[TPSS] Al2AsSb in R3m, -2% biaxial strain in the (11-20) plane: average volume per atom = 25.8 Å^3/atom
[LDA (VWN)] ZrSeTe in R3m (remark: doubtful): D(E) averaged from about 0.2 eV below to about 0.2 eV above E_F = 0.330 states/eV per atom
[PET-OMAD-S (machine-learned potential)] AuScSe2 in P3m1, (11-20)-plane biaxial strain: -1.2%: softest optical mode frequency at q = 0 (negative if unstable) = 63.59 cm⁻¹
[PBE0@PBE] NaO3Br in P213: computed E_g = 6.93 eV; vs experimental value: optical gap 4.85 eV (single crystal, fundamental absorption, indirect transitions, optical absorption)
[HSE06@PBE] Mg2CdCaSe4 in Cm: computed E_g = 2.79 eV
[rev-vdW-DF2] Ti3Nb2VN6 in Amm2: E_form = -1.62 eV atom⁻¹
[PBE+U] škáchaite (CaCoC2O6): E_form = -2.19 eV atom⁻¹
[DFT (r2SCAN)] Li3SbTe4 in P-43m: Hill-averaged Poisson ratio = 0.257, longitudinal acoustic velocity (polycrystalline average) = 1.736 km/s, polycrystalline transverse sound velocity = 0.993 km/s, Debye temperature derived from elastic moduli = 96.54 K